First-principles data

* Ba₃Hf₂VO₉ [P-3m1, trigonal], neutral interstitial vanadium, 30-atom cell, chemical potentials of the pure elements: PBEsol (remark: doubtful) formation energy E_f 4.21 eV